Calculated properties

[one-shot HSE06 on r2SCAN+rVV10 orbitals and geometries] slab model of the orthorhombic Pca21 ZrO2 (111) surface (free-standing, 2 cation layers), polar axis [001], H2O-covered surfaces (4 H2O/46 Å² each) (remark: not checked against measurements; some molecules are loosely bound and turn easily; sensitive to the arrangement of H; the k-mesh can miss a band edge): ionization energy (IE) of the surface toward which the polarization points = 6.56 eV, IE of the P⁻ face = 6.86 eV, E_vac − E_CBM at the positive polar face = 0.86 eV, E_ea (negatively polarised face) = 1.16 eV, calculated bandgap (counting any surface states) = 5.70 eV